formula  space group  system  functional  remark  result
SbNO2Cl6  Cmmm  -  r2SCAN+D3(BJ)  -  mean nearest-neighbour distance 2.006 angstrom; lattice constant a 7.837 angstrom; b lattice parameter 8.942 angstrom; c-axis lattice parameter 6.750 angstrom; avg. 1NN shell distance (Cl site) 2.382 angstrom
FeBi2  I4/mcm  spins up-up-down-down  PBEsol  -  net spin moment 0.00 μB/atom
ordered NaAl0.25Ga0.75O2  P1  -  LDA+U  -  computed energy band gap 3.09 eV
Mg5Zn  Amm2  -  HSE06  -  computed energy band gap 0.00 eV
ordered Mg0.25Hg0.75Se0.75Te0.25  P3m1  -  PET-OMAD-S+D3(BJ) (machine-learned potential)  -  stiffness matrix element C44 9.89 GPa; Poisson's ratio (Hill) 0.402; polycrystalline longitudinal sound velocity 2.986 km/s; polycrystalline shear wave velocity 1.210 km/s; Debye temperature from elastic wave velocities 133.5 K
CrCoPt6  P4mm  +1% biaxial strain in the (001) plane  PBEsol  -  cell volume per atom 14.4 Å^3/atom
PbGe3C2  P3m1  -  PET-OMat-S (machine-learned potential)  -  lowest optical-branch frequency at the BZ center (negative for an imaginary mode) 60.01 cm^-1
Ba4Al6O12Se  I-43m  -  r²SCAN  -  CBM effective mass 0.41 m0
Os2Ni9As  P4/mmm  -  PBEsol  -  formation enthalpy 0.07 eV per atom
Cd2ZnSSe2  Cmc21  +1.2% uniaxial strain along [100]  r²SCAN  -  CBM effective mass 0.13 m0
ScTi3P2  I4mm  -  optB88-vdW  -  N(E) within ~0.2 eV of EF 0.806 states/eV per atom
Tl2BiSbO8  Immm  -  PBEsol  without LO-TO splitting  highest optical phonon frequency at Γ 659 cm^-1
Cu2Ag  C2/m  -  optB86b-vdW  doubtful: it includes the strain energy of another functional's geometry  energy per atom referenced to the P63/mmc structure -107.8 meV atom⁻¹
MgPb3S3Se  R3m  +3% biaxial strain in the (0001) plane  TASK  -  photon energy at which the absorption coefficient reaches 10 μm⁻¹ 3.059 eV; R(589 nm) 28.31 %; n at 589 nm 3.274; extinction coefficient k at 589 nm 0.038; n at 193 nm 1.113; extinction coefficient k at 193 nm 1.797
VFe2Ni5  I4/mmm  -  PBEsol  doubtful  bulk modulus K 219 GPa
ordered W0.75Mo0.25O3  I4mm  +2.4% uniaxial strain along [100], other dimensions held  r²SCAN  -  photon energy at which the absorption coefficient reaches 10 μm⁻¹ 1.988 eV; R(589 nm) 24.81 %; n at 589 nm 2.879; n at 193 nm 1.437; extinction coefficient k at 193 nm 0.898